ScSCl in Pmmn, Zr-on-Sc substitution, sublattice concentration 1/8; vdW-DF-cx (remark: doubtful: it includes the strain energy of another functional's geometry); energy of substitution: 1.36 eV
V<sub>4</sub>AlSe<sub>8</sub> in F-43m, Ti-on-vanadium substitution, sublattice concentration 1/8; PET-OMat-S (machine-learned potential); energy of substitution: -1.09 eV